{"compound": "BiScO3", "space_group": "R3c", "method": "DFT-PBEsol", "remark": "not checked against measurements; the cell is polar, so this may be a frozen ferroelectric's response", "ε(0) (at 0 K)": 42}
{"compound": "PrScO3", "space_group": "Pnma", "method": "DFT (LDA)", "ε(0) (at 0 K)": 24}
{"compound": "anatase-type SnO2", "method": "r2SCAN+rVV10 with PBEsol's Born charges and ε∞", "remark": "this method missed its lab check", "ε(0) (at 0 K)": 9}
{"compound": "Sr4Zr3O10", "space_group": "P21/c", "method": "DFT-PBEsol", "remark": "the Ruddlesden-Popper cell can't hold tilts that may lower it", "ε(0) (at 0 K)": 30}
{"compound": "rock-salt ZnO", "space_group": "Fm-3m", "method": "DFT-PBEsol", "remark": "this method missed its lab check; the relaxation didn't fully converge; the gap is narrow, which makes responses unsure", "ε(0) (at 0 K)": 26}
{"compound": "LaAlO3", "space_group": "Imma", "method": "r2SCAN+rVV10 with PBEsol's Born charges and ε∞", "remark": "its symmetry isn't settled", "ε(0) (at 0 K)": 26}
{"compound": "tetragonal PbTiO3", "method": "r2SCAN+rVV10 with PBEsol's Born charges and ε∞", "remark": "this method missed its lab check; functionals give different forms of the perovskite cell; the cell is polar, so this may be a frozen ferroelectric's response", "ε(0) (at 0 K)": 68}
{"compound": "n = 2 Ruddlesden–Popper Sr3Ti2O7", "method": "r2SCAN+rVV10 with PBEsol's Born charges and ε∞", "remark": "this method missed its lab check", "ε(0) (at 0 K)": 101}
{"compound": "NaCl-type SrO", "method": "DFT (LDA)", "remark": "this method missed its lab check", "ε(0) (at 0 K)": 18}
{"compound": "Ba3Hf2O7", "space_group": "I4/mmm", "method": "DFT (LDA)", "ε(0) (at 0 K)": 34}
{"compound": "NdLuO3", "space_group": "Pnma", "method": "DFT (LDA)", "ε(0) (at 0 K)": 24}
{"compound": "NdInO3", "space_group": "Pnma", "method": "DFT-PBEsol", "ε(0) (at 0 K)": 22}
{"compound": "Ca3Hf2O7", "space_group": "Cmc21", "method": "r2SCAN+rVV10 with PBEsol's Born charges and ε∞", "remark": "not checked against measurements", "ε(0) (at 0 K)": 20}